First-principles data

compound  symmetry  case  theory  remark  result
ZrSe  P63/mmc  -  DFT (r2SCAN)  -  theoretical density 7.072 g/cm3; avg. NN distance r_NN 2.755 Å; mean separation ⟨d⟩ between zirconium and its 8 closest neighbors 2.947 Å
LaRhSn3  I4mm  (100) surface, 9.5 Å film  r2SCAN+D3(BJ)-ATM+SOC  -  work function φ 4.15 eV
intermetallic WCoPt2  I4/mmm  (100)-oriented surface, thickness t = 5.7 Å  hybrid DFT (HSE06)  doubtful  electronic DOS in a window of about ±0.2 eV centered on the Fermi energy 0.323 states/eV per atom; spin polarization P close to the Fermi level 0.83 %
zirconium zinc indium carbide (Zr4ZnInC2)  P-6m2  (11-20)-oriented surface, thickness t = 5.0 Å  DFT (r2SCAN)  -  avg. NN distance r_NN 2.343 Å; film thickness (nucleus to nucleus) 3.228 Å; smallest interatomic separation 2.148 Å
lutetium copper oxide (LuCu2O4)  I4_1/a  neutral Lu vacancy defect (VLu), periodic cell with 28 atoms  hybrid DFT (HSE06)  -  electronic DOS in a window of about ±0.4 eV centered on the Fermi energy 0.074 states/eV per atom; spin polarization P close to the Fermi level 89.93 %; total magnetization of the cell 1 Bohr magnetons; highest spin moment of any atom 0.375 Bohr magnetons
intermetallic Hf3RuZn2  P4/mmm  (110)-oriented surface, thickness t = 6.9 Å  DFT (r2SCAN)  -  surface formation energy 1.97 J/m2
N3OTi8  C2/m  neutral Ti self-interstitial (Ti(i)), periodic cell with 36 atoms  hybrid DFT (HSE06)  -  electronic DOS in a window of about ±0.4 eV centered on the Fermi energy 0.399 states/eV per atom
intermetallic Nb2MoNi  P4/mmm  (110)-oriented surface, thickness t = 6.8 Å  DFT (r2SCAN)  -  work function φ 4.55 eV